DFT results

## Si (Fd-3m), Nb replacing Si at a full screw dislocation, Burgers vector 1/2⟨110⟩, line along ⟨110⟩, core structure: glide set, reconstructed with a double period, one defect per 15.4 Å of line
r2SCAN results
d_min(Nb–X) in bulk, X = any neighboring atom, charge state 0: 2.51 angstrom
Lowdin charge of Nb, bulk defect in charge state 0: 0.60 e
Hirshfeld moment on the Nb atom in the bulk crystal (q = 0): 0.73 Bohr magnetons
relaxation volume Ω_rel in the bulk for charge state 0: 10.0 Å^3

## SiC (P63mc), Nb_Si at the Si core of the vacancy-type Frank partial dislocation, 4H polytype, Burgers vector 1/4[0001], line along ⟨11-20⟩, fault plane (0001), lowest core structure found, one defect per 12.3 Å of line
r2SCAN results
d_min(Nb–X) in bulk, X = any neighboring atom, charge state +1: 2.02 angstrom
Lowdin charge of Nb, bulk defect in charge state +1: 1.23 e